DFT results

We ran PBEsol on GaSbAs2 (No. 166) and found that its formation energy is -0.02 eV per atom.

When GeSi5 (No. 44) (under uniaxial strain of -2.25% in the [010] direction, other dimensions fixed) is calculated with r2SCAN, the energy relative to the unstrained cell is 6.465 meV/atom and the uniaxial stress, positive in tension is -4.528 GPa.

When ZrTi2CuO (zirconium titanium copper oxide) (No. 140) is calculated with r2SCAN, the density is 6.234 g/cm³, the mean distance to the nearest neighbour is 2.222 Å, the lattice constant a is 5.567 Å, the lattice constant c is 9.162 Å and the mean distance from the Cu site to its 8 nearest neighbours is 2.743 Å.

When BeHg2Te3 (P3m1) is calculated with PBEsol, the elastic constant C44 is 16.42 GPa, the Poisson's ratio (Hill average) is 0.334, the longitudinal speed of sound in a polycrystal is 3.057 km/s, the transverse speed of sound in a polycrystal is 1.527 km/s and the elastic Debye temperature is 163.8 K.